Simulation summary

Crystal; Case; Method; Remark; Carbon-aluminum distance in the transition-state geometry, for the bond that forms [Å]; Aluminum-fluorine distance in the transition-state geometry, for the bond that forms [Å]; Interatomic Al-C distance in the activated complex (bond cleaved by the reaction) [Å]; Interatomic F-Al distance in the activated complex (bond cleaved by the reaction) [Å]; Lower bound on the magnitude of the transition-state imaginary frequency [cm-1]
non-crystalline Al₂O₃ with 7.2 F atoms per square nanometre; ligand transfer F* + Al(C2H5)3 → C2H5* + AlF(C2H5)2, which hands C2H5 to a top Al atom (originally bonded to 2 O and 2 F), 1.11 nm² cell; r²SCAN+rVV10; "one patch of a glass that a learned potential made; the surface is metastable, as it has a lower form"; 2.01; 1.76; 2.60; 1.90; 106